Computed values

- CaAg2Zn3 (space group P6/mmm): DFT (PBEsol) shear modulus 34 GPa, Young's modulus 90 GPa
- Hf2MnSi2 (space group P4/mbm, no. 127), (001) surface plane: DFT (r2SCAN) surface energy 2.4 J/m2
- cubic BaSnO3 (space group Pm-3m, no. 221): r2SCAN+rVV10 electrons' distance to the next band at their edge 3.85 eV, holes' least distance to the next band, among the states near their edge 0.00 eV, hole mass in the lightest direction 1.92 mₑ, hole mass in the heaviest direction 1.92 mₑ, distance from the holes' edge to the other spin's 0.00 eV, holes' distance to the next band at their edge 0.00 eV
- LiCa2Pd3 (space group R-3m, no. 166), (20-25) surface plane: DFT (r2SCAN) work function 2.9 eV
- HfTi2O6 (space group P21/c, no. 14), non-spin-polarized: DFT (r2SCAN) calculated least direct gap 3.71 eV
- HfSb (space group P213, no. 198): DFT (r2SCAN) surface energy of the lowest termination of the easiest face 1.10 J/m²
- Ag4Bi2O5 (space group Pnna, no. 52): hybrid DFT (HSE06) calculated band gap 2.9 eV
- La2In3Sn3 (space group Pmmm, no. 47): DFT (r2SCAN) formation energy -0.6 eV/atom
- CsNiAsO4 (space group R-3), u: Ni 0.4: r2SCAN+U with 0.4 eV on Ni overpotential of oxygen evolution 1.10 V, free energy of the step from OH to O 2.33 eV, free energy of adsorbed OH 0.82 eV
- TaMnGe (space group P-62m): DFT (r2SCAN) mean energy of a set of vacancies 1.47 eV
- Ca2IrO4 (space group P-62m, no. 189), (10-10) surface plane, slab: large: RPBE adsorption energy of N2 by RPBE -0.08 eV
- orthorhombic SiAs2 (space group Pbam), start: r²SCAN: G0W0@r2SCAN least direct gap by G0W0 from r2SCAN 1.82 eV, excess of the least direct gap over the band gap by G0W0 from r2SCAN 0.12 eV
- NdAsTe (space group Pnma, no. 62): r2SCANh volume 27 Å³/atom
- Bi3TeS6 (space group P21/m, no. 11): r2SCAN+rVV10 magnetic moment 0.0 μB/atom
- Pt5TlSi (space group P4/mmm, no. 123): DFT (r2SCAN) mean energy of a set of vacancies 0.42 eV
- PbGa2Te4 (space group Cccm): r2SCAN+rVV10 density 6.40 g/cm³, energy above competing phases 22 meV/atom, cohesive energy 3.14 eV/atom
- double perovskite Ba2MnWO6, gap: HSE06, wavelength: 589, thickness: 500: an independent-particle absorption spectrum (r2SCAN+U, shifted to HSE06's gap) calculated height of the onset of absorption above the band gap 0.19 eV, refractive index at 589 nm 2.19, birefringence at 589 nm 0.000
- Mg7Cd16Zn8WSe32 (space group P1, no. 1): r2SCAN+rVV10 formation energy -0.8 eV/atom
- Zn18TaW17N36 (space group P-6m2, no. 187): DFT (r2SCAN) formation energy -0.4 eV/atom
- Ba8Zn7Tc(CO3)8F16 (space group Pm): hybrid DFT (HSE06) calculated band gap 2.5 eV
- LiCu3 (space group I4/mmm): DFT (r2SCAN) bulk modulus 107 GPa
- Cu2InAlSeS3 (space group P1), Zn on Al's site: the study of a defect (r2SCAN, against HSE06's band edges) defect's formation energy in mid-gap, under the growth that favours it -0.07 eV, defect's formation energy in mid-gap on its cheapest site, under the growth that favours it -0.07 eV
- Mg4CdSe5 (space group P3m1, no. 156), Cu(Mg): r2SCAN+rVV10, against HSE06's band edges defect's donor level, below the conduction-band bottom 2.46 eV, defect's acceptor level, above the valence-band top 0.96 eV, defect's deepest level, from the nearer band edge 0.96 eV, peak of the defect's emission 1.50 eV, defect's classical barrier to capture 3.78 eV
- V2AlN (space group P63/mmc, no. 194), (0001) surface plane: DFT (r2SCAN) (remark: on the V side of (0001), next to V) barrier to splitting adsorbed H2O in r2SCAN 0.36 eV, transition-state energy for splitting H2O in r2SCAN -0.382 eV, energy of H2O's fragments side by side in r2SCAN -3.25 eV
- Sr2PbO4 (space group Pbam, no. 55): DFT (r2SCAN) electronic permittivity by r2SCAN 4.25
- CaNiSi2O6 (space group C2/c, no. 15): DFT (r2SCAN) magnetic moment 0.0 μB/atom
- AgPS (space group Pnma): DD-RSH-CAM with spin-orbit coupling calculated band gap 1.0 eV
- YNb2O5N (space group Pnma, no. 62): hybrid DFT (HSE06) formation energy -2.7 eV/atom
- Mg7Ag12Ga (space group R3m), (11-20) surface: DFT (r2SCAN) surface energy 0.9 J/m2
- Ag2CdSiTe2Se2 (space group C2, no. 5), (101) surface plane: r2SCAN+rVV10 surface energy 0.4 J/m2
- Bi8NiSi7O28 (space group P1, no. 1): DFT (r2SCAN) magnetic moment 0.0 μB/atom
- fergusonite YNbO4 (space group C2/c): DFT (r2SCAN) electronic permittivity by r2SCAN 4.47